Q: What does DSH give for the magnesium zinc oxide Mg5ZnO6 (space group R3)?
A: The calculated width of the largest electronic gap close to EF is 6.543 eV and the calculated occupied-unoccupied gap is 6.543 eV.

Task: estimate the PET-MAD-S 1.6 (machine-learned potential) result for the lithium copper aluminum selenide LiCuAl2Se4 (space group I-42m).
Answer: c44 30.81 GPa, isotropic Poisson ratio (VRH) 0.299, longitudinal sound velocity vl (polycrystalline) 4.555 km s⁻¹, isotropic aggregate VS 2.439 km s⁻¹ and Debye temperature (elastic) 288.7 K

Q: What does HSE06 give for the scandium ruthenium selenide Sc6RuSe2 (space group P-62m)?
A: The near-Fermi-level density of states (DOS, window half-width ≈ 0.4 eV) is 0.639 states/eV per atom.

Q: What does MACE-MPA-0 (machine-learned potential) give for a (110)-oriented surface of Ni5Ga4Al intermetallic (space group P4/mmm) (d_slab = 8.2 Å)?
A: The surface energy is 1.06 J/m^2.

Task: estimate the PET-OMat-S (machine-learned potential) result for Pt4MgGa5 intermetallic (space group Cm).
Answer: modulus of rigidity (Hill average) 41.88 GPa, Young's modulus (Voigt–Reuss–Hill average) 112.8 GPa, highest zone-center phonon frequency of the computed cell 307.0 cm^-1, Pt2Mg3–Pt2Ga3 mixing energy (P-3m1 endmembers as reference) -31.87 meV/atom, isotropic Poisson ratio (VRH) 0.346 and longitudinal sound velocity vl (polycrystalline) 3.996 km s⁻¹

Q: What does PBEsol give for Be2SrPAs (space group I4mm)?
A: The E_form is -0.67 eV/atom.

Q: What does LDA give for ScAsO3 (space group R3m)?
A: The c33 is 104.1 GPa, the c44 is 25.66 GPa, the isotropic Poisson ratio (VRH) is 0.348, the longitudinal sound velocity vl (polycrystalline) is 5.996 km s⁻¹, the isotropic aggregate VS is 2.896 km s⁻¹ and the Debye temperature (elastic) is 403.7 K.

Q: What does r²SCAN+D4 give for a (11-20)-oriented Sr2CN2F2 surface (space group P-3m1) (d_slab = 8.0 Å)?
A: The CBM depth below vacuum is 0.85 eV.

Q: What does PET-OMat-S (machine-learned potential) give for Ta2WCo12 intermetallic (space group I4/m)?
A: The E_form is -0.05 eV/atom.

Q: What does vdW-DF2 give for Bi2Sr2O2Te3 (space group C2/m) (remark: doubtful)?
A: The hole conductivity effective mass (directional harmonic mean) is 0.282 m_e.

Task: estimate the PBEsol result for a neutral Al antisite on the La site in La2Ag3GaAl4 intermetallic (space group P-4m2) (supercell of 30 atoms).
Answer: near-Fermi-level density of states (DOS, window half-width ≈ 0.4 eV) 0.458 states/eV per atom

Q: What does MACE-MPA-0+D3(BJ) (machine-learned potential) give for a Mn-for-Cu substitution in stannite SnZnCu2Se4 (1-in-8 replacement)?
A: The substitution energy is -0.30 eV.

Q: What does r2SCAN give for a neutral La antisite on the Al site (next to 12 Al, 1 La and 1 Rh) in LaRhAl11 intermetallic (space group P-1) (supercell of 26 atoms)?
A: The mean radial displacement of the defect's first coordination shell (positive outward) is 0.117 Å and the maximum atomic displacement in the host lattice is 0.525 Å.

Q: What does PET-MAD-S 1.6 (machine-learned potential) give for a (100)-oriented surface of Y8Ti intermetallic (space group I4/mmm) (d_slab = 10.4 Å)?
A: The surface energy is 1.15 J/m^2.

Task: estimate the HSE06 result for a (100) film of LaSnO (about 10 Å thick (on the ordered crystal's own axes), with Gd for the outermost La) (remark: doubtful).
Answer: near-Fermi-level density of states (DOS, window half-width ≈ 0.2 eV) 0.176 states/eV per atom

Q: What does r2SCAN give for SrAs2S4 (space group P1)?
A: The cell volume per atom is 26.4 Å³ per atom.